reaction Ru(acac)2(CO)2* + O* → Ru(CH3C(O)CHC(CH2)O)(acac)(CO)2* + OH* on Ru(10-11), acac: acetylacetonate; harmonic transition-state theory on r²SCAN+rVV10//rev-vdW-DF2 (remark: the same calculation in rev-vdW-DF2 missed its lab check on barriers); log10 of the forward rate constant in s⁻¹ (200 °C, per site at unit coverages): -0.6; log10 of the forward rate constant in s⁻¹ (300 °C, per site at unit coverages): 1.8; log10 of the forward rate constant in s⁻¹ (400 °C, per site at unit coverages): 3.4; log10 of the backward rate constant in s⁻¹ (300 °C, per site at unit coverages): -1.5
reaction Ti(CH3)2Cp2* → Ti(CH3)Cp2* + CH3* on Si/Ti-terminated C54-TiSi2(131) (axes a < b < c); harmonic transition-state theory on RPBE//rev-vdW-DF2 (remark: the barrier may be too low, as DFT didn't follow the whole path); log10 of the forward rate constant in s⁻¹ (200 °C): 13.0; log10 of the forward rate constant in s⁻¹ (300 °C): 13.1; log10 of the forward rate constant in s⁻¹ (400 °C): 13.1; log10 of the reaction probability per collision from the gas (300 °C): -1.4
CHCHCCHO* + O* → CHCHCCO* + OH* step on the (100) surface of Ir; harmonic transition-state theory on r²SCAN+rVV10//rev-vdW-DF2 (remark: the same calculation in rev-vdW-DF2 missed its lab check on barriers); log10 of the forward rate constant in s⁻¹ (200 °C, per site at unit coverages): -2.9; log10 of the forward rate constant in s⁻¹ (300 °C, per site at unit coverages): 0.1; log10 of the forward rate constant in s⁻¹ (400 °C, per site at unit coverages): 2.3; log10 of the backward rate constant in s⁻¹ (300 °C, per site at unit coverages): 0.4
Al(CH3CH(CH2)CH3)3Cl* + RuCl(CO)3* → Al(CH3CH(CH2)CH3)2Cl* + Ru(CH3CH(CH2)CH3)Cl(CO)3* on the Al/Ru-terminated RuAl(110) surface; harmonic transition-state theory on rev-vdW-DF2 (remark: this method missed its lab check on barriers; a much lower path may exist); log10 of the forward rate constant in s⁻¹ (200 °C, per site at unit coverages): -7.8; log10 of the forward rate constant in s⁻¹ (300 °C, per site at unit coverages): -3.9; log10 of the forward rate constant in s⁻¹ (400 °C, per site at unit coverages): -1.2
H-transfer step from adsorbed C2H2 to the Rh(100) surface, C2H2* → CHC* + H*; harmonic transition-state theory on optB88-vdW//rev-vdW-DF2 (remark: the same calculation in rev-vdW-DF2 missed its lab check on barriers); log10 of the forward rate constant in s⁻¹ (200 °C): 5.5; log10 of the forward rate constant in s⁻¹ (300 °C): 6.9; log10 of the forward rate constant in s⁻¹ (400 °C): 7.9; log10 of the backward rate constant in s⁻¹ (300 °C, per site at unit coverages): 6.7; log10 of the reaction probability per collision from the gas (300 °C): 0.0
the reaction H2* → 2 H* on Ni/Si-terminated NiSi(111) precovered with 1.9 (EtCp) per nm², 1.54 nm² cell; harmonic transition-state theory on rev-vdW-DF2 (remark: this method missed its lab check on clean surfaces' barriers); log10 of the forward rate constant in s⁻¹ (200 °C): 8.2; log10 of the forward rate constant in s⁻¹ (300 °C): 8.6; log10 of the forward rate constant in s⁻¹ (400 °C): 8.8; log10 of the backward rate constant in s⁻¹ (300 °C, per site at unit coverages): 1.5
the reaction Si2H6* → SiH3SiH2* + H* on Si-terminated tetragonal WSi2(112) precovered with 9.6 Si per nm², 1.24 nm² cell; harmonic transition-state theory on optB88-vdW//rev-vdW-DF2 (remark: the same calculation in rev-vdW-DF2 missed its lab check on clean surfaces' barriers; the surface itself rearranges); log10 of the forward rate constant in s⁻¹ (200 °C): 6.7; log10 of the forward rate constant in s⁻¹ (300 °C): 7.5; log10 of the forward rate constant in s⁻¹ (400 °C): 8.1; log10 of the backward rate constant in s⁻¹ (300 °C, per site at unit coverages): 2.9; log10 of the reaction probability per collision from the gas (300 °C): -1.8
elementary step Mo(CH2CHCHCH2)3* → Mo(CH2CHCHCH2)2(CH2CHCHCH)* + H* on O-covered Mo(110) with 11.4 preadsorbed O atoms per nm², 1.75 nm² cell; harmonic transition-state theory on RPBE//rev-vdW-DF2 (remark: the layer has a lower arrangement that the search missed; a lower path may have been missed; may be too fast, as any rise to the separated fragments isn't counted); log10 of the forward rate constant in s⁻¹ (200 °C): 5.3; log10 of the forward rate constant in s⁻¹ (300 °C): 6.7; log10 of the forward rate constant in s⁻¹ (400 °C): 7.7
Al(CH3CH(CH2)CH3)F* → Al(CH3CH(CH2)CH3)* + F* on Al-terminated Ni2Al3(10-11); harmonic transition-state theory on RPBE//rev-vdW-DF2; log10 of the forward rate constant in s⁻¹ (200 °C): 11.1; log10 of the forward rate constant in s⁻¹ (300 °C): 11.4; log10 of the forward rate constant in s⁻¹ (400 °C): 11.6; log10 of the backward rate constant in s⁻¹ (300 °C, per site at unit coverages): 8.3
Ni(CH2CHCH2)2* → Ni(CH2CHCH2)* + CH2CHCH2* on H-precovered, Si-terminated NiSi2(111) (7.8 H/nm²), 1.15 nm² cell; harmonic transition-state theory on rev-vdW-DF2 (remark: this method missed its lab check on clean surfaces' barriers; the layer rearranges into a higher form than its reference, and a lower one may exist; may be too fast, as any rise to the separated fragments isn't counted); log10 of the forward rate constant in s⁻¹ (200 °C): 9.9; log10 of the forward rate constant in s⁻¹ (300 °C): 10.5; log10 of the forward rate constant in s⁻¹ (400 °C): 11.0
the reaction Ni(tmeda)Cl2* + Al(N(CH3)2)2* → Ni(tmeda)Cl* + Al(N(CH3)2)2Cl* on Al-terminated NiAl(100), tmeda: tetramethylethylenediamine; harmonic transition-state theory on RPBE//rev-vdW-DF2 (remark: the barrier may be far too high, as the path may not begin at the reactant's lowest pose); log10 of the forward rate constant in s⁻¹ (200 °C, per site at unit coverages): 0.5; log10 of the forward rate constant in s⁻¹ (300 °C, per site at unit coverages): 2.8; log10 of the forward rate constant in s⁻¹ (400 °C, per site at unit coverages): 4.5; log10 of the backward rate constant in s⁻¹ (300 °C, per site at unit coverages): -1.3
the reaction Al(N(CH3)2)2Cl* → Al(N(CH3)2)Cl* + N(CH3)2* on Al/Cu-terminated η2-CuAl(001) (axes b < c < a); harmonic transition-state theory on rev-vdW-DF2 (remark: this method missed its lab check on barriers; the barrier may be too low, as DFT didn't follow the whole path); log10 of the forward rate constant in s⁻¹ (200 °C): 2.6; log10 of the forward rate constant in s⁻¹ (300 °C): 4.5; log10 of the forward rate constant in s⁻¹ (400 °C): 5.9; log10 of the backward rate constant in s⁻¹ (300 °C, per site at unit coverages): 6.8; log10 of the reaction probability per collision from the gas (300 °C): 0.0
reaction AlH3(N(CH3)3)* → AlH2(N(CH3)3)* + H* on Al-terminated γ-TiAl(110) precovered with 8.8 CH3 per nm², 1.37 nm² cell; harmonic transition-state theory on optB88-vdW//rev-vdW-DF2 (remark: the same calculation in rev-vdW-DF2 missed its lab check on clean surfaces' barriers; the surface itself rearranges; the layer rearranges into a lower form than its reference; it may split as it lands; counts from the reactant's rearranged layer; the search may have missed a lower arrangement of the layer; may include a further rebuilding of the surface; the layer is metastable; may be too fast, as any rise to the separated fragments isn't counted); log10 of the forward rate constant in s⁻¹ (200 °C): 4.9; log10 of the forward rate constant in s⁻¹ (300 °C): 6.3; log10 of the forward rate constant in s⁻¹ (400 °C): 7.4
elementary step HfBr* + H* -> Hf* + HBr* on the Si-terminated HfSi(210) surface (axes b < c < a); harmonic transition-state theory on optB88-vdW//rev-vdW-DF2 (remark: the same calculation in rev-vdW-DF2 missed its lab check on barriers; no saddle, and the path may rise further); log10 of the forward rate constant in s⁻¹ (200 °C, per site at unit coverages): -14.0; log10 of the forward rate constant in s⁻¹ (300 °C, per site at unit coverages): -9.0; log10 of the forward rate constant in s⁻¹ (400 °C, per site at unit coverages): -5.5; log10 of the backward rate constant in s⁻¹ (300 °C, per site at unit coverages): 11.9
reaction CH3CH(CH2)CH3* → CH3C(CH2)CH3* + H* on Al-terminated θ-CuAl2(001) precovered with 2.7 (Cp) per nm², 1.83 nm² cell; harmonic transition-state theory on optB88-vdW//rev-vdW-DF2 (remark: the same calculation in rev-vdW-DF2 missed its lab check on clean surfaces' barriers; the layer rearranges into a higher form than its reference, and a lower one may exist); log10 of the forward rate constant in s⁻¹ (200 °C): 1.4; log10 of the forward rate constant in s⁻¹ (300 °C): 3.5; log10 of the forward rate constant in s⁻¹ (400 °C): 4.9; log10 of the backward rate constant in s⁻¹ (300 °C, per site at unit coverages): 0.0
the reaction SiH3N(CH3)2* → SiH2N(CH3)2* + H* on Si-terminated NbSi2(10-12) precovered with 5.2 I per nm², 1.53 nm² cell; harmonic transition-state theory on rev-vdW-DF2 (remark: this method missed its lab check on clean surfaces' barriers; an adsorbed state may be short-lived; the surface itself rearranges; the layer rearranges into a higher form than its reference, and a lower one may exist; no saddle, as the path falls straight to the products; may be too fast, as any rise to the separated fragments isn't counted); log10 of the forward rate constant in s⁻¹ (200 °C): 11.6; log10 of the forward rate constant in s⁻¹ (300 °C): 11.9; log10 of the forward rate constant in s⁻¹ (400 °C): 12.0
the reaction SiH3N(CH3)2* → SiH2N(CH3)2* + H* on Si-terminated CoSi2(111) precovered with 6.3 CH2CHCH2 per nm², 1.12 nm² cell; harmonic transition-state theory on r²SCAN+rVV10//rev-vdW-DF2 (remark: the same calculation in rev-vdW-DF2 missed its lab check on clean surfaces' barriers; the surface itself rearranges; the search may have missed a lower arrangement of the layer; no saddle, and the path may rise further; may be too fast, as any rise to the separated fragments isn't counted); log10 of the forward rate constant in s⁻¹ (200 °C): -9.8; log10 of the forward rate constant in s⁻¹ (300 °C): -6.2; log10 of the forward rate constant in s⁻¹ (400 °C): -3.7; log10 of the reaction probability per collision from the gas (300 °C, if the layer doesn't block it): -19.4
reaction AlF* → Al* + F* on Al-terminated D023-ZrAl3(110); harmonic transition-state theory on rev-vdW-DF2 (remark: this method missed its lab check on barriers); log10 of the forward rate constant in s⁻¹ (200 °C): 9.7; log10 of the forward rate constant in s⁻¹ (300 °C): 10.1; log10 of the forward rate constant in s⁻¹ (400 °C): 10.5; log10 of the backward rate constant in s⁻¹ (300 °C, per site at unit coverages): 8.1; log10 of the reaction probability per collision from the gas (300 °C): 0.0
reaction Zr(MeCp)2(CH3)* → Zr(MeCp)2* + CH3* on Si-terminated ZrSi2(021) (axes c < a < b); harmonic transition-state theory on RPBE//rev-vdW-DF2 (remark: the barrier may be too low, as DFT didn't follow the whole path); log10 of the forward rate constant in s⁻¹ (200 °C): 8.7; log10 of the forward rate constant in s⁻¹ (300 °C): 9.5; log10 of the forward rate constant in s⁻¹ (400 °C): 10.1; log10 of the backward rate constant in s⁻¹ (300 °C, per site at unit coverages): -2.1
the reaction SiHCl3* → SiCl3* + H* on Si-terminated tetragonal MoSi2(112) precovered with 3.6 (Cp) per nm², 1.65 nm² cell; harmonic transition-state theory on r²SCAN+rVV10//rev-vdW-DF2 (remark: the same calculation in rev-vdW-DF2 missed its lab check on clean surfaces' barriers; the barrier may be too high, as the path starts above the reactants' lowest state; the layer rearranges into a higher form than its reference, and a lower one may exist; the search may have missed a lower arrangement of the layer; the barrier may be too low, as DFT didn't follow the whole path; may be too fast, as any rise to the separated fragments isn't counted); log10 of the forward rate constant in s⁻¹ (200 °C): -7.1; log10 of the forward rate constant in s⁻¹ (300 °C): -3.7; log10 of the forward rate constant in s⁻¹ (400 °C): -1.3; log10 of the reaction probability per collision from the gas (300 °C, if the layer doesn't block it): -16.9
SiBr3Cl* dissociation into SiBr3* + Cl* on ScSi(010) (Sc/Si termination, c < a < b setting); harmonic transition-state theory on rev-vdW-DF2 (remark: this method missed its lab check on barriers; the path may rise further; it probably has a faster way to split; only an estimate, as no saddle converged; further bonds break past the saddle); log10 of the forward rate constant in s⁻¹ (200 °C): 12.2; log10 of the forward rate constant in s⁻¹ (300 °C): 12.2; log10 of the forward rate constant in s⁻¹ (400 °C): 12.2; log10 of the backward rate constant in s⁻¹ (300 °C, per site at unit coverages): 0.9; log10 of the reaction probability per collision from the gas (300 °C): 0.0
reaction Pt(CH3)2(CO)2* → Pt(CH3)2(CO)* + CO* on Si-terminated PtSi(011) (axes b < a < c) precovered with 3.8 CH3 per nm², 1.58 nm² cell; harmonic transition-state theory on rev-vdW-DF2 (remark: this method missed its lab check on clean surfaces' barriers; may be too fast, as any rise to the separated fragments isn't counted); log10 of the forward rate constant in s⁻¹ (200 °C): 11.2; log10 of the forward rate constant in s⁻¹ (300 °C): 11.7; log10 of the forward rate constant in s⁻¹ (400 °C): 11.9; log10 of the reaction probability per collision from the gas (300 °C, if the layer doesn't block it): 0.0
the reaction Si2Cl6* → SiCl2SiCl3* + Cl* on Ni-terminated δ-Ni2Si(100) (axes b < a < c) precovered with 3.8 Cl per nm², 1.05 nm² cell; harmonic transition-state theory on RPBE//rev-vdW-DF2 (remark: the layer rearranges into a higher form than its reference, and a lower one may exist; DFT didn't follow the whole path; may be too fast, as any rise to the separated fragments isn't counted; the reactant is unbound in this method, so this means little); log10 of the forward rate constant in s⁻¹ (200 °C): 2.7; log10 of the forward rate constant in s⁻¹ (300 °C): 4.3; log10 of the forward rate constant in s⁻¹ (400 °C): 5.5
reaction AlH2* + CuI* → AlH2I* + Cu* on Cu(111); harmonic transition-state theory on RPBE//rev-vdW-DF2; log10 of the forward rate constant in s⁻¹ (200 °C, per site at unit coverages): 10.9; log10 of the forward rate constant in s⁻¹ (300 °C, per site at unit coverages): 11.1; log10 of the forward rate constant in s⁻¹ (400 °C, per site at unit coverages): 11.3; log10 of the backward rate constant in s⁻¹ (300 °C, per site at unit coverages): 11.2